Simulation summary

4H-silicon carbide, C–C complex (C_Si–Cᵢ), 4H polytype, charge +1, spin 1/2, on the quasi-cubic site of Si, about Cs symmetry, nucleus: C with 1 C at 1.47 Å and 3 Si at 1.92 to 2.04 Å, 2.41 Å from the atom with the most spin
functional: hybrid DFT (HSE06)
¹³C hyperfine tensor eigenvalue with the smallest absolute value: 29.7 MHz
middle principal component of the carbon-13 HFC tensor (ordered by magnitude): 29.9 MHz
A(¹³C) principal value (largest in magnitude): 37.5 MHz
part of the ¹³C hyperfine constant a_iso due to core-electron spin polarization: -1.59 MHz

diamond (carbon), Be–Sn complex (Be_C–Sn_C), charge +1, spin 1/2, about Cs symmetry, nucleus: C with 3 C at 1.52 to 1.56 Å, 1 Be at 1.70 Å and 1 Sn at 2.25 Å, 3.11 Å from the atom with the most spin, mean of 2 alike
functional: hybrid DFT (HSE06)
¹³C hyperfine tensor eigenvalue with the smallest absolute value: 13.1 MHz
middle principal component of the carbon-13 HFC tensor (ordered by magnitude): 13.3 MHz
A(¹³C) principal value (largest in magnitude): 43.0 MHz
part of the ¹³C hyperfine constant a_iso due to core-electron spin polarization: -11.4 MHz